We ran r2SCAN on HSE06 geometries on Sr on Al's site in wurtzite AlN (P63mc) (charge +2, spin 3/2, about Cs symmetry, nucleus: Sr with 5 N at 2.26 to 2.93 Å, part of the defect, 2.3 Å from the atom with the most spin) (remark: the ground state is unsure; rough, as it's sensitive to the k-mesh; the isotropic part lacks core polarization) and found that its isotropic ⁸⁷Sr hyperfine coupling a is -34.2 MHz and its axial ⁸⁷Sr hyperfine coupling b (A∥ = a + 2b) is 2.35 MHz.
When the strontium-hydrogen pair (Sr_La–Hᵢ) in A-type La₂O₃ (charge -1, spin 1/2, about Cs symmetry, nucleus: Sr with 7 O at 2.44 to 2.87 Å and 1 H at 2.71 Å, part of the defect, 2.71 Å from the atom with the most spin) is calculated with r2SCAN on HSE06 geometries (remark: this charge is never the stable one; the isotropic part lacks core polarization), the isotropic ⁸⁷Sr hyperfine coupling a is 4.18 MHz and the axial ⁸⁷Sr hyperfine coupling b (A∥ = a + 2b) is -0.07 MHz.